DFT results

Crystal; Space group; Method; Result
CoNiIr; Cmcm; r2SCAN; "total DOS at the Fermi energy calculated with SOC 1.02 per eV per atom; cohesive energy with SOC 5.15 eV/atom"
CeYBr5; P21/m; r²SCAN+rVV10; net magnetization 0.29 μB/atom
RbSr2CdF8; No. 47; HSE06; calculated minimum vertical gap between the valence and conduction bands 2.44 eV
Ca2Ir2B; No. 71; r2SCAN; "elastic stiffness constant C44 23.7 GPa; elastic stiffness constant C55 4.0 GPa; elastic stiffness constant C66 70.5 GPa"
SrNdAgS3; No. 12; r2SCAN; "electron effective mass along the b axis 0.33 m0; electron effective mass along [001] 0.36 m0; effective electron mass along a* 1.1 m0"
TiNbCu4; Immm; r2SCAN; "orbital-resolved DOS at EF for Ti 3d (eV⁻¹ per Ti atom) 0.86; orbital-resolved DOS at EF for Nb 4d (eV⁻¹ per Nb atom) 0.81; orbital-resolved DOS at EF for Cu 3d (eV⁻¹ per Cu atom) 0.085"
TbPdZn; P-62m; r2SCAN; "CIELAB lightness L* 77; color coordinate a* 4; CIELAB b* (+ yellow, − blue) 4; C* 5"
Tl2Cu3Br8; C2/m; r²SCAN+U+rVV10; formation enthalpy -0.52 eV/atom